First-principles data

Compound & Symmetry & System & Theory & Result \\
\hline
Al$_8$CoMg$_2$(101) & P4/mmm, #123 & spin-restricted & r²SCAN & work function 4.12 eV \\
zinc cyanamide & I$\bar{4}$2d, #122 & temperature: 300 & HSE & lattice thermal conductivity in its best direction at 300 K by the Boltzmann equation in HSE06 8.00 W/(m K); mean lattice thermal conductivity with one isotope of each element at 300 K by the Boltzmann equation in HSE06 7.72 W/(m K); share of the heat-carrying phonons' scattering that is by four-phonon collisions at 300 K by the Boltzmann equation in HSE06 29.2 %; free path beyond which half of the heat is carried at 300 K by the Boltzmann equation in HSE06 58.8 nm; lattice thermal conductivity along a at 300 K by the Boltzmann equation in HSE06 7.37 W/(m K); lattice thermal conductivity along b at 300 K by the Boltzmann equation in HSE06 7.37 W/(m K) \\